Formula & System & Method & Remark & Result \\
\hline
bare Mo(110) & reaction MoO2Cl2 → MoO2Cl* + Cl* at a full inhibitor layer of butyl(dimethylamino)dimethylsilane (bound by SiMe2(nBu)(NMe2) → SiC8H20N* + ½ H2; 2.0 per nm²), less one molecule per cell,, 1.54 nm² cell & optB88-vdW//r2SCAN+rVV10 & not checked against measurements & reaction energy (from the separated reactants to the adsorbed products) -5.11 eV \\
Ru(0001) with 1.0 O per nm² on its terrace & etch step *RuO + *O → RuO2(g) (the Ru is an adatom, and takes O from the terrace), 1.01 nm² cell & rev-vdW-DF2//r2SCAN+rVV10 & not checked against measurements; a structure isn't fully relaxed & reaction energy (to the adsorbed products, before desorption) 0.40 eV; reaction energy (to the adsorbed product in its lowest form found) 0.21 eV \\